Computed values

When a primary knock-on molybdenum atom in Mo1 S2 (2H, bonded to 6 S, 150-atom periodic cell, 0 K, lattice optimised with r2SCAN+rVV10, four-index PKA direction [-0.32 1 -0.68 -0.47], 16° from the closest bond, path 0.7 Å from the S atom lying 2.3 Å ahead, ER = 22.6 eV (single run)) is calculated with RPBE on r²SCAN geometries (remark: not checked against measurements), the excess potential energy ΔE_pot over the pristine lattice at the trajectory's highest-energy snapshot is 18.19 eV.